1. lanthanum tantalum sulfide (LaTaS₄) (#141), hole-type charge carriers: HSE06 + spin-orbit coupling S at carrier concentration 1e+18 cm⁻³ and T = 300 K 607 μV/K, S at carrier concentration 1e+19 cm⁻³ and T = 300 K 409 μV/K, S at carrier concentration 1e+20 cm⁻³ and T = 300 K 220 μV/K, S at carrier concentration 1e+21 cm⁻³ and T = 300 K 72 μV/K
2. lanthanum germanide (La₄Ge₃) (#220), n-type carriers: r2SCAN + spin-orbit coupling (remark: The undoped crystal's own electrons and holes change the coefficient by 10 μV/K or more up to 10²⁰ per cm³ at 300 K, up to 10²⁰ at 600 K and up to 10²¹ at 900 K, and the second set's often at heavier doping and lower temperature too. Those values, of which some even have their sign reversed, hang on the overlap, and on giving electrons and holes the same relaxation time. r2SCAN can close a real gap. HSE06 gives these bands no gap) S at carrier concentration 1e+18 cm⁻³ and T = 300 K -11 μV/K, S at carrier concentration 1e+19 cm⁻³ and T = 300 K -43 μV/K, S at carrier concentration 1e+20 cm⁻³ and T = 300 K -80 μV/K, S at carrier concentration 1e+21 cm⁻³ and T = 300 K -78 μV/K